Sn2TiZrSe2 in P4mm, #99; PBEsol+SOC (remark: doubtful: it includes the strain energy of another functional's geometry); formation energy: -0.73 eV/atom
Mn3Si in Fm-3m; DFT (PBEsol) (remark: doubtful); formation energy: -0.39 eV/atom; vs lab value: formation enthalpy -137 kJ/mol (298 K)
In8CuAuNi2 in P422, #89; PET-OMat-S (machine-learned potential); formation energy: -0.10 eV/atom
Ge3H10Cl2N2O4 in P-1, #2; r2SCAN+D3(BJ) (remark: doubtful: it includes the strain energy of another functional's geometry); formation energy: -0.05 eV/atom
W3MoS7Te in P3m1, #156; HSE06+D3(BJ) (remark: doubtful: it includes the strain energy of another functional's geometry); formation energy: -0.85 eV/atom
NbSi7C8 in P3m1, #156; PET-OMat-S (machine-learned potential); formation energy: -0.15 eV/atom
Ni12CoFe3 in P4/mmm, #123; PET-OMat-S (machine-learned potential); formation energy: -0.06 eV/atom
magnesium germanium arsenide in P-4m2, #115; r2SCAN meta-GGA; formation energy: -0.30 eV/atom
GaScGe in Cmcm, #63; PET-MAD-S 1.6 (machine-learned potential); formation energy: -0.57 eV/atom
MgSn4PbSe6 in P2/m, #10; r2SCAN meta-GGA; formation energy: -0.59 eV/atom
CoFe2LuC in P4/mmm, #123; SevenNet-l3i5 (machine-learned potential); formation energy: -0.27 eV/atom
yttrium fluoroselenide in C2/m, #12; SevenNet-0+D3(BJ) (machine-learned potential); formation energy: -2.86 eV/atom
Ga4B3P7 in Imm2, #44; r2SCAN meta-GGA; formation energy: -0.33 eV/atom
SnGeSc4Te8 in R3m, #160; DFT (PBEsol); formation energy: -0.81 eV/atom
Zn2Si2PSb2As in P1, #1, P1 ordered phase, 50% dissimilar pairs; r2SCAN meta-GGA; formation energy: -0.12 eV/atom
HgMg2Se2Te in Cm, #8; optPBE-vdW; formation energy: -0.81 eV/atom